First-principles data

HSE06 with spin-orbit coupling where it matters, at 300 K gives BeHfN<sub>2</sub> (P3m1, trigonal) a density of states effective mass of holes calculated with the HSE06 hybrid functional of 0.60 m0.
HSE06 with spin-orbit coupling where it matters, at 300 K predicts that ternary skutterudite Ge3Ir2S3 (R-3) (carriers: holes) has a density of states effective mass of holes calculated with the HSE06 hybrid functional of 0.23 m0.
HSE06 with spin-orbit coupling where it matters, at 300 K predicts that ordered ZnTe<sub>0.5</sub>S<sub>0.5</sub> (Cm, monoclinic) has a density of states effective mass of holes calculated with the HSE06 hybrid functional of 0.68 m0.
HSE06 with spin-orbit coupling where it matters, at 300 K predicts that Ca2Ag4Sn3GeCl16 (P1) (carriers: holes) has a density of states effective mass of holes calculated with the HSE06 hybrid functional of 0.90 m0.
HSE06 with spin-orbit coupling where it matters, at 300 K predicts that AgScS2 (Pnma) (carriers: holes) has a density of states effective mass of holes calculated with the HSE06 hybrid functional of 0.81 m0.
HSE06 with spin-orbit coupling where it matters, at 300 K gives CdBeSeS (Cc) (carriers: holes) a density of states effective mass of holes calculated with the HSE06 hybrid functional of 0.65 m0.
HSE06 with spin-orbit coupling where it matters, at 300 K gives ordered K<sub>1.75</sub>Li<sub>0.25</sub>Pb<sub>2</sub>O<sub>3</sub> (P1, triclinic) (carriers: holes) a density of states effective mass of holes calculated with the HSE06 hybrid functional of 0.34 m0.
HSE06 with spin-orbit coupling where it matters, at 300 K gives ZnInAl<sub>4</sub>As<sub>5</sub>Te (Pmc2<sub>1</sub>, orthorhombic) (carriers: holes) a density of states effective mass of holes calculated with the HSE06 hybrid functional of 0.47 m0.
HSE06 with spin-orbit coupling where it matters, at 300 K gives AgCuBeGeS<sub>4</sub> (I-4, tetragonal) a density of states effective mass of holes calculated with the HSE06 hybrid functional of 1.63 m0.
HSE06 with spin-orbit coupling where it matters, at 300 K predicts that ordered In<sub>0.5</sub>Al<sub>0.5</sub>S (C2/c, monoclinic) (carriers: holes) has a density of states effective mass of holes calculated with the HSE06 hybrid functional of 1.21 m0.
HSE06 with spin-orbit coupling where it matters, at 300 K gives In1 Mg2 P1 Se2 (#186) (carriers: holes) a density of states effective mass of holes calculated with the HSE06 hybrid functional of 2.75 m0.
HSE06 with spin-orbit coupling where it matters, at 300 K gives Mg<sub>6</sub>ZnAlSbTe<sub>7</sub> (Pma2, orthorhombic) (carriers: holes) a density of states effective mass of holes calculated with the HSE06 hybrid functional of 0.84 m0.
HSE06 with spin-orbit coupling where it matters, at 300 K predicts that BaMgSbF (P4/nmm, tetragonal) has a density of states effective mass of holes calculated with the HSE06 hybrid functional of 1.16 m0.
HSE06 with spin-orbit coupling where it matters, at 300 K predicts that ZnBeS<sub>2</sub> (Pmc2<sub>1</sub>, orthorhombic) has a density of states effective mass of holes calculated with the HSE06 hybrid functional of 1.32 m0.
HSE06 with spin-orbit coupling where it matters, at 300 K predicts that Ca<sub>2</sub>BiBr (I4<sub>1</sub>/amd, tetragonal) (carriers: holes) has a density of states effective mass of holes calculated with the HSE06 hybrid functional of 0.72 m0.
HSE06 with spin-orbit coupling where it matters, at 300 K predicts that BaPbS<sub>2</sub> (R-3m, rhombohedral) has a density of states effective mass of holes calculated with the HSE06 hybrid functional of 0.80 m0.